Computed values

* gaseous Nb(NtBu)(OH)2, name: (tert-butylimido)dihydroxoniobium: ωB97M-V//ωB97X-D3(BJ) Nb 4d character of the vertically ionized orbital 66 %, Nb 5s character of the vertically ionized orbital 25 %, hole-orbital weight outside the occupied free-atom shells (vertical ionization) 4 %, hole-orbital RMS radius (vertical ionisation) 1.5 angstrom
* gaseous NbF2Cl2, name: dichlorodifluoroniobium: ωB97M-V//ωB97X-D3(BJ) Nb 4d character of the vertically ionized orbital 65 %, Cl 3p character of the vertically ionized orbital 22 %, F 2p character of the vertically ionized orbital 5 %, hole-orbital weight outside the occupied free-atom shells (vertical ionization) 7 %, hole-orbital RMS radius (vertical ionisation) 1.6 angstrom
* gaseous NbBr2, name: niobium dibromide: ωB97M-V//ωB97X-D3(BJ) Nb 4d character of the vertically ionized orbital 51 %, Nb 5s character of the vertically ionized orbital 39 %, Br 4p character of the vertically ionized orbital 6 %, hole-orbital weight outside the occupied free-atom shells (vertical ionization) 4 %, hole-orbital RMS radius (vertical ionisation) 1.6 angstrom
* gaseous NbO(OH)2, name: dihydroxooxoniobium: ωB97M-V//ωB97X-D3(BJ) Nb 4d character of the vertically ionized orbital 62 %, Nb 5s character of the vertically ionized orbital 24 %, O 2p character of the vertically ionized orbital 9 %, hole-orbital weight outside the occupied free-atom shells (vertical ionization) 5 %, hole-orbital RMS radius (vertical ionisation) 1.5 angstrom
* gaseous Nb(NMe2)4, name: tetrakis(dimethylamido)niobium: ωB97M-V//ωB97X-D3(BJ) Nb 4d character of the vertically ionized orbital 90 %, C 2p character of the vertically ionized orbital 5 %, hole-orbital RMS radius (vertical ionisation) 1.4 angstrom
* gaseous NbFCl3, name: trichlorofluoroniobium: ωB97M-V//ωB97X-D3(BJ) Nb 4d character of the vertically ionized orbital 64 %, Cl 3p character of the vertically ionized orbital 25 %, hole-orbital weight outside the occupied free-atom shells (vertical ionization) 6 %, hole-orbital RMS radius (vertical ionisation) 1.6 angstrom
* gaseous NbI, name: niobium monoiodide: ωB97M-V//ωB97X-D3(BJ) Nb 4d character of the vertically ionized orbital 79 %, I 5p character of the vertically ionized orbital 17 %, hole-orbital weight outside the occupied free-atom shells (vertical ionization) 4 %, hole-orbital RMS radius (vertical ionisation) 1.6 angstrom
* gaseous NbOBr, name: bromooxoniobium: ωB97M-V//ωB97X-D3(BJ) Nb 4d character of the vertically ionized orbital 83 %, Br 4p character of the vertically ionized orbital 10 %, hole-orbital weight outside the occupied free-atom shells (vertical ionization) 5 %, hole-orbital RMS radius (vertical ionisation) 1.4 angstrom
* gaseous NbO(OMe)2, name: dimethoxooxoniobium: ωB97M-V//ωB97X-D3(BJ) Nb 4d character of the vertically ionized orbital 61 %, Nb 5s character of the vertically ionized orbital 25 %, O 2p character of the vertically ionized orbital 9 %, hole-orbital weight outside the occupied free-atom shells (vertical ionization) 5 %, hole-orbital RMS radius (vertical ionisation) 1.5 angstrom
* gaseous Nb(NEt2)2, name: bis(diethylamido)niobium: ωB97M-V//ωB97X-D3(BJ) Nb 4d character of the vertically ionized orbital 86 %, N 2p character of the vertically ionized orbital 7 %, hole-orbital weight outside the occupied free-atom shells (vertical ionization) 4 %, hole-orbital RMS radius (vertical ionisation) 1.5 angstrom
* gaseous NbBr, name: niobium monobromide: ωB97M-V//ωB97X-D3(BJ) Nb 4d character of the vertically ionized orbital 81 %, Br 4p character of the vertically ionized orbital 14 %, hole-orbital weight outside the occupied free-atom shells (vertical ionization) 5 %, hole-orbital RMS radius (vertical ionisation) 1.5 angstrom